Calculated properties

- Y3Ru2Ni in P4/mmm, neutral Y vacancy (14-fold site), 24-atom cell: DFT (r2SCAN) density of states N(E) averaged over approximately E<sub>F</sub> ± 0.4 eV 0.773 states/eV per atom
- CdPbAsSb in Cm: hybrid DFT (HSE06) density of states N(E) averaged over approximately E<sub>F</sub> ± 0.4 eV 0.086 states/eV per atom
- Hf4Mn2Ir4NiPtAl4 in I-42m: hybrid DFT (HSE06) density of states N(E) averaged over approximately E<sub>F</sub> ± 0.4 eV 0.208 states/eV per atom, mixing energy relative to Hf<sub>2</sub>MnIr<sub>2</sub>NiAl<sub>2</sub> and Hf<sub>2</sub>MnIr<sub>2</sub>PtAl<sub>2</sub> in the P-4m2 structure -2.723 meV atom⁻¹
- SnZnGe<sub>2</sub>O<sub>6</sub> in R3: r2SCAN-L density of states N(E) averaged over approximately E<sub>F</sub> ± 0.4 eV 0.123 states/eV per atom
- BaPd<sub>6</sub>Ge<sub>4</sub> in P-6m2: DFT (r2SCAN) density of states N(E) averaged over approximately E<sub>F</sub> ± 0.4 eV 0.413 states/eV per atom
- RuCu<sub>2</sub>O<sub>5</sub> in C2/m, neutral ruthenium-on-copper antisite (4-fold site), cell size N<sub>atoms</sub> = 32: hybrid DFT (HSE06) density of states N(E) averaged over approximately E<sub>F</sub> ± 0.4 eV 0.307 states/eV per atom
- Hf<sub>2</sub>TaS<sub>5</sub>Te in P3m1, gallium-for-hafnium substitution (6-fold site), sublattice concentration 1/8: SCAN+rVV10 density of states N(E) averaged over approximately E<sub>F</sub> ± 0.4 eV 0.339 states/eV per atom
- Co<sub>5</sub>WSi<sub>4</sub> in P4/mmm: BEEF-vdW density of states N(E) averaged over approximately E<sub>F</sub> ± 0.4 eV 0.626 states/eV per atom, spin polarization P close to the Fermi level -4.41 %, maximum atom-resolved spin moment 0.547 μB
- Ge3Si6C in Imm2, neutral Ge vacancy (site 3 of 3), 50-atom cell: DFT (PBEsol) (remark: doubtful: the average over energy may be far from the value at the Fermi level itself, and can even change the other way) density of states N(E) averaged over approximately E<sub>F</sub> ± 0.4 eV 0.094 states/eV per atom
- full-Heusler Co<sub>2</sub>MnGa, hafnium-for-manganese substitution, Hf doping level: 25%: DFT (LDA) density of states N(E) averaged over approximately E<sub>F</sub> ± 0.4 eV 0.598 states/eV per atom, spin polarization P close to the Fermi level 51.85 %, cell spin magnetic moment 13.11 μB, maximum atom-resolved spin moment 2.620 μB
- Hf<sub>3</sub>RhCu<sub>2</sub>Al<sub>3</sub> in P31m, neutral rhodium-on-aluminum antisite, cell size N<sub>atoms</sub> = 54: DFT (r2SCAN) density of states N(E) averaged over approximately E<sub>F</sub> ± 0.4 eV 0.605 states/eV per atom
- Co<sub>2</sub>Ag<sub>3</sub>Cu<sub>3</sub> in R-3m, nickel-for-copper substitution (next to 6 Co and 6 Cu), Ni doping level: 8.33%: DFT (r2SCAN) density of states N(E) averaged over approximately E<sub>F</sub> ± 0.4 eV 0.499 states/eV per atom, spin polarization P close to the Fermi level -46.41 %, maximum atom-resolved spin moment 2.050 μB
- Ba2ScPd4Sn3 in P-4m2, neutral Pd vacancy (site 3 of 3), 30-atom cell: mTASK density of states N(E) averaged over approximately E<sub>F</sub> ± 0.4 eV 0.534 states/eV per atom
- ordered LaPd<sub>2</sub>Ge<sub>1.5</sub>Si<sub>0.5</sub> in P-4m2, neutral lanthanum-site vacancy, cell size N<sub>atoms</sub> = 30: optB88-vdW density of states N(E) averaged over approximately E<sub>F</sub> ± 0.4 eV 0.520 states/eV per atom
- Mo<sub>2</sub>CoNiSi<sub>2</sub> in R3m, zinc-for-silicon substitution (4-fold site), sublattice concentration 1/8: DFT (LDA) density of states N(E) averaged over approximately E<sub>F</sub> ± 0.4 eV 1.145 states/eV per atom
- MnCo<sub>2</sub>Al in Fm-3m, copper-for-cobalt substitution, sublattice concentration 1/16: HISS density of states N(E) averaged over approximately E<sub>F</sub> ± 0.4 eV 0.355 states/eV per atom, spin polarization P close to the Fermi level -35.04 %, cell spin magnetic moment 46.5 μB, maximum atom-resolved spin moment 3.714 μB